Computed values

We ran PBEsol on a nanosheet of ordered Sn₀.₅Ge₀.₅Se₂ (in the SnGeS₄ lattice) and found that its work function is 5.16 eV.
When a sheet of WTaSTe3 is calculated with LDA (remark: doubtful), the work function is 5.02 eV.
When a sheet of FeBr2 (+2% biaxial strain in its plane) is calculated with PBE, the work function is 5.21 eV.
We ran PBEsol on a nanosheet of VSe₂ (uniaxial ε = +0.5% along the shortest lattice translation) (remark: not the ground state) and found that its work function is 5.04 eV.
When a nanosheet of SnCuO₂ (uniaxial ε = -1.6% along the shortest lattice translation) is calculated with PBE (remark: doubtful), the work function is 5.03 eV.
We ran PBE+D3(BJ) on a sheet of Si and found that its work function is 4.59 eV.
We ran PBEsol on a nanosheet of HfSiTe and found that its work function is 4.66 eV.
When a sheet of WV2S6 (on the lattice of WMo2S6) is calculated with revPBE, the work function is 5.82 eV.
When a nanosheet of TaSnS₄ (strained +1% along both in-plane axes) is calculated with r2SCAN, the work function is 5.57 eV.
We ran r2SCAN+rVV10 on a nanosheet of NiPS₄ and found that its work function is 5.20 eV.
When a nanosheet of C is calculated with optB86b-vdW (remark: doubtful), the work function is 4.36 eV.
When a nanosheet of TiVHfS₆ is calculated with PBE, the work function is 5.74 eV.